DFT results

amorphous indium gallium oxide with an atomic In:Ga ratio of 1:2, O vacancy holding one H (charge 0; as H on metal; the missing O was bonded to 1 In and 3 Ga; nearest metals Ga at 1.4 Å, Ga at 2.2 Å, In at 2.3 Å, Ga at 2.7 Å and Ga at 3.3 Å); HSE06 hybrid DFT (remark: not checked against measurements; a learned potential made the glass; it may ionize in a larger cell); energy above the average of the two neighbouring charge states (positive values indicate a form that is never stable): 0.32 eV
In-Ga-Zn oxide (amorphous, 1:1:2 metal atomic ratio), O vacancy with one H 2.2 Å away (charge 0; as H on metal; the missing O was bonded to 2 Ga and 1 Zn; the metals nearest to the vacant site are Ga at 1.9 Å, Zn at 2.5 Å, Ga at 2.7 Å, Zn at 3.1 Å and Zn at 3.2 Å); HSE06 hybrid DFT (remark: not checked against measurements; a learned potential made the glass); energy above the average of the two neighbouring charge states (positive values indicate a form that is never stable): 1.17 eV
amorphous indium gallium oxide with an atomic In:Ga ratio of 3:1, O vacancy (charge +1; the missing O was bonded to 1 In and 2 Ga; nearest metals Ga at 1.7 Å, In at 2.1 Å, Ga at 2.1 Å, Ga at 3.2 Å and In at 3.2 Å); HSE06 hybrid DFT (remark: not checked against measurements; a learned potential made the glass); energy above the average of the two neighbouring charge states (positive values indicate a form that is never stable): 1.11 eV
amorphous gallium zinc oxide with an atomic Ga:Zn ratio of 5:1, O vacancy (charge +1; the missing O was bonded to 3 Ga and 1 Zn; nearest metals Ga at 1.6 Å, Zn at 2.2 Å, Ga at 2.5 Å, Ga at 2.5 Å and Ga at 3.2 Å); HSE06 hybrid DFT (remark: not checked against measurements; a learned potential made the glass); energy above the average of the two neighbouring charge states (positive values indicate a form that is never stable): 0.53 eV